Simulation summary

formula; symmetry; case; theory; adsorption energy of intact H2O (RPBE) [eV]
In2 N1 O1 Ti4; P-3m1; (10-10) face; RPBE; -0.48